Computed values

crystal; symmetry; case; theory; remark; result
ScAu2Zn2Ga; P-3m1; (11-20) surface plane, 8.9 Å thick layer; HISS; doubtful: it includes the strain energy of another functional's geometry; surface energy per unit area 1.0 J/m²
LiVN2; I-42d; substitutional Ti impurity at the vanadium site (Ti_{V}), site fraction 1/10; HSE06; doubtful: the k-mesh, or the interpolation on it, may be too coarse; "computed maximum bandgap in the neighbourhood of the Fermi energy 2.113 eV; computed energy gap between occupied and unoccupied states 0.000 eV"
Ca2BiAsO6; Cmc21; -; PBEsol; -; heat of formation -2.2 eV per atom
Ba2Sr2Ca3; P-1; (010) surface, 17.0 Å film; r2SCAN+SOC; -; work function 2.7 eV
BaMgSiS4; P21/m; -; r2SCAN; -; "unit cell dimension a 6.070 Å; cell length b 6.829 Å; c lattice constant 8.381 Å"
Na3Li2SbO5; Cm; -; MACE-MPA-0 (machine-learned potential); -; heat of formation -1.8 eV per atom
Ta2NiAl3; R-3m; substitutional Au impurity at the Ni site (AuNi), site fraction 1/4; TASK; -; DOS within ~0.4 eV of EF 0.404 states/eV per atom
BaMn2PAs; I4mm; (100) surface, 7.6 Å film; PBEsol; -; magnetic moment 0.8 μB/atom
KNaRu2O6; C2/c; -; PBEsol+DMFT; not the ground state; "maximum dynamically screened moment of a d shell in the paramagnetic state 0.709 μ_B; largest instantaneous d-shell magnetic moment 1.578 μ_B"
Sc8As3Se4; C2/m; Al substituting for As (site 2 of 2), 1 in 6; PET-MAD-S 1.6 (machine-learned potential); -; energy of substitution 3.3 eV
Ni5SiAs; P4/mmm; -; HSE06; -; volume per atom 11 Å3/atom
In3P2Sb; Cm; Sn substituting for In (site 1 of 6), 1 in 18; r2SCAN; doubtful; energy of substitution 1.0 eV
LiNbO2; R3m; (11-20) surface, 5.8 Å film; r2SCAN+D3(BJ); -; ionization potential 3.0 eV
SrPd4Ag; F-43m; neutral vacancy on the Sr sublattice (VSr), cell size N_atoms = 24; r2SCAN; -; "avg. 1NN radial relaxation around the defect (+ outward, − inward) -0.168 Å; maximum change in position of a host atom 0.660 Å"
TaNbSi; Fmmm; -; HSE06; doubtful: it includes the strain energy of another functional's geometry; heat of formation -0.7 eV per atom
Nb7Mo; I4/mmm; (100) surface, 4.6 Å film; HSE06; -; computed electronic band gap 0.0 eV
Ti2NiAs; P-1; -; SOGGA; -; DOS within ~0.4 eV of EF 0.870 states/eV per atom
La2Ir4Sn3Ge; P-4m2; neutral Ir self-interstitial (Ir_{i}), 30-atom cell, chemical potentials of the pure elements; PBEsol; -; formation enthalpy 1.0 eV
VCr3Pt12; Im-3m; -; LDA; -; heat of formation -0.3 eV per atom
SrIrZnSn; R3m; In substituting for Sn, 1 in 8; r2SCAN; -; "unit cell dimension a 4.432 Å; c lattice constant 17.04 Å; mean dopant-site bond length (CN = 6) 2.799 Å; per-atom volume change ΔV/V0 0.007 %"
Rh2Ga5; P-1; neutral Rh on the Ga site (RhGa) (12-fold site), cell size N_atoms = 28; r2SCAN+SOC; -; DOS within ~0.4 eV of EF 0.258 states/eV per atom
corundum-type vanadium sesquioxide; R-3c; (11-20) surface plane, 7.2 Å thick layer; r2SCAN+D3(BJ)-ATM; doubtful: the result may owe much to the strain of another method's geometry; "DOS within ~0.2 eV of EF 0.413 states/eV per atom; maximum site-projected spin moment 1.793 μ_B"
perovskite lanthanum yttrium oxide; -; (001) surface plane, 11.7 Å thick layer; HISS; -; computed lowest direct bandgap 4.980 eV
Cd3ZnS3Te; P3m1; neutral Zn on the Te site (ZnTe), 32-atom cell, chemical potentials of the pure elements; PBEsol; -; formation enthalpy 2.1 eV
Ir2CoGe4; -; thin (110)-oriented layer, thickness: approx. 10 Å, indexing: ordered cell, substitution: Al for outermost Ge; r2SCAN; -; DOS within ~0.2 eV of EF 0.555 states/eV per atom
Cd2ZnSSe2; Pm; -; PBEsol+D3(BJ); -; "computed maximum bandgap in the neighbourhood of the Fermi energy 0.566 eV; computed energy gap between occupied and unoccupied states 0.566 eV"
Ba2AuO2Br; R-3m; (11-20) surface plane, 4.3 Å thick layer; PBEsol; -; surface energy per unit area 0.4 J/m²
MgNb2Ir3; P4/mmm; (110) surface plane, 4.1 Å thick layer; HSE06; -; computed electronic band gap 0.0 eV
Ni2CuAl2; P3m1; (11-20) surface, 7.9 Å film; r2SCAN; -; surface energy per unit area 1.7 J/m²
Be2SnSiP4; I-4; In substituting for Si, 1 in 5; r2SCAN; -; energy of substitution 1.1 eV
Zr4N5; -; thin (100)-oriented layer, ≈11 Å thick, N → P substitution at the outermost N sites; HSE06; -; DOS within ~0.2 eV of EF 0.128 states/eV per atom
FePt4Ni4; I4/mmm; -; EAM (force field); -; "C44 81.49 GPa; isotropic Poisson ratio (VRH) 0.375; vL (polycrystal) 4.147 km s⁻¹; speed of sound (shear waves, polycrystal) 1.853 km s⁻¹; θD from elastic constants 268.9 K"